formula  space group  theory  change in cohesive energy on going from DFT to diffusion QMC [eV atom⁻¹]
hexagonal ordered Sr0.5Ca0.5P  P-62m  diffusion Monte Carlo on cohesion (with LDA's fixed nodes, against r²SCAN+rVV10)  -0.37
rock salt potassium iodide  -  diffusion Monte Carlo on cohesion (with LDA's fixed nodes, against r²SCAN+rVV10)  0.00
rock salt barium monoxide  Fm-3m  diffusion Monte Carlo on cohesion (with LDA's fixed nodes, against r²SCAN)  -0.19
trigonal SeTe  P3121  diffusion Monte Carlo on cohesion (with LDA's fixed nodes, against r²SCAN+rVV10)  -0.19
orthorhombic lithium magnesium nitride  -  diffusion Monte Carlo on cohesion (with LDA's fixed nodes, against r²SCAN)  -0.05
tetragonal lithium scandium oxide (LiScO2)  I41/amd  diffusion Monte Carlo on cohesion (with LDA's fixed nodes, against r²SCAN)  -0.05
triclinic tetrasodium orthosilicate (Na4SiO4)  P-1  diffusion Monte Carlo on cohesion (with LDA's fixed nodes, against r²SCAN)  -0.01
rhombohedral Al2As2CaO7  R32  diffusion Monte Carlo on cohesion (with LDA's fixed nodes, against r²SCAN)  -0.04